Q: What does optB88-vdW//rev-vdW-DF2 give for *MoO2Br2 + *Si → *MoO2Br + *SiBr on Mo(110) (remark: the same calculation in rev-vdW-DF2 missed its lab check; a lower path, on which other bonds change too, may exist)?
A: The reaction barrier referenced to the separately adsorbed reactants is 1.16 eV.

Task: estimate the rev-vdW-DF2 result for cyclo[CH(O)CH2CH2CHCHCH](ads) + O(ads) → cyclo[CH(O)CH2CHCHCHCH](ads) + OH(ads) on Ru(10-15) (remark: this method missed its lab check).
Answer: reaction barrier referenced to the separately adsorbed reactants 1.39 eV